First-principles data

Formula, Method, Energy above the composition-weighted average of the unstrained binaries [meV per cation]
germanium-doped Al12Ga36N48 subjected to +1% strain, HSE (32% exact exchange), 2
germanium-doped Al35Ga13N48 subjected to −2% strain, HSE (32% exact exchange), 51